e + V(O)H2 → H + V(O)H+ + 2e (dissociative ionization, gas phase) / PBE0-D3(BJ)//ωB97X-D3(BJ) (remark: not checked against measurements) / 0 K thermochemical limit for the reaction 10.54 eV